Calculated properties

| formula | space group | case | functional | remark | result |
|---|---|---|---|---|---|
| PdPtAuIn | Pmmm | - | PBEsol with spin–orbit coupling | - | plasma energy ħω_p along a 4.2 eV; plasma energy ħω_p in the b direction 3.4 eV; ħω_p,c 3.0 eV |
| MgV5O10 | P1 | - | r2SCAN+U and HSE06 | signs depend on the cell's orientation | e11 -0.04 C/m2; e12 0.52 C/m2; e13 0.27 C/m2; e14 0.05 C/m2; e15 -0.42 C/m2; e16 -0.14 C/m2 |
| TlFeSe2 | C2/m | - | r2SCAN+rVV10 | - | Tl rms displacement from equilibrium along a, ⟨u_a²⟩^(1/2), at 298 K 0.206 Å; root-mean-square displacement of thallium atoms along b at 298 K 0.230 Å; rms displacement of Tl along c at 298 K 0.240 Å; Fe rms displacement from equilibrium along a, ⟨u_a²⟩^(1/2), at 298 K 0.141 Å; root-mean-square displacement of iron atoms along b at 298 K 0.108 Å; rms displacement of Fe along c at 298 K 0.146 Å |
| GeSiTe3 | P-31m | 300 K | r2SCAN+rVV10 | - | size of cubic forces relative to harmonic forces in per cent for classical thermal motion 20; four-phonon share of heat-carrying phonon scattering in per cent 7; wave-like tunneling share of κL in percent 5 |
| SrBe2N2 | I4/mcm | 600 K | r²SCAN | - | lattice thermal conductivity along the a axis 11 W/m-K; lattice thermal conductivity κl in the b direction 11 W/m-K; κph ∥ c 3.5 W/m-K |
| MgZnCoF6 | P-31c | - | r2SCAN+U | - | rms displacement of F along c at 298 K 0.098 Å; rms thermal displacement of F atoms normal to the c axis at 298 K 0.093 Å |
| BaPtF | R-3m | - | r²SCAN | - | square root of the per-axis mean-square displacement (MSD) of Ba at 0 K 0.039 Å; square root of the per-axis mean-square displacement (MSD) of Pt at 0 K 0.032 Å; square root of the per-axis mean-square displacement (MSD) of F at 0 K 0.071 Å |
| cubic ZrC | - | - | r²SCAN | - | mean on-site force constant Φii of Zr 274 N/m; mean on-site force constant Φii of C 201 N/m |